10H-silicon carbide (P3m1) | HSE06 | heat of formation: -0.28 eV atom⁻¹; vs observed: SiC (cubic, beta, F-43m): formation enthalpy -65.3 kJ/mol, or -0.338 eV/atom (298.15 K)
lithium strontium yttrium sulfide LiSrYS$_3$ (Pnma) | r2SCAN | heat of formation: -2.22 eV atom⁻¹